DFT results

an O vacancy in amorphous In-Ga-Zn oxide (In:Ga:Zn = 3:2:1); HSE06 (relaxed in HSE06) (remark: a learned potential made the glass; not checked against measurements); standard deviation over samples of the long-range migration barrier from the deepest site (charge +2) 0.21 eV
H interstitial in an amorphous In-Hf mixed oxide (In:Hf = 5:1 by moles of metal); HISS (remark: a learned potential made the glass; the activation energy is too high, to judge by measurements on In-Ga-Zn oxides); standard deviation over samples of the long-range migration barrier from the deepest site (charge +1) 0.19 eV
hydrogen interstitial (H_i) in a-In-W-Zn-O with In:W:Zn = 3:1:2; HSE06 hybrid DFT (remark: a learned potential made the glass; the activation energy is too high, to judge by measurements on In-Ga-Zn oxides); standard deviation over samples of the long-range migration barrier from the deepest site (charge +1) 0.17 eV
interstitial H in amorphous In-Ti oxide (In:Ti = 5:1); HSE06 hybrid DFT (remark: a learned potential made the glass; the activation energy is too high, to judge by measurements on In-Ga-Zn oxides); standard deviation over samples of the long-range migration barrier from the deepest site (charge +1) 0.16 eV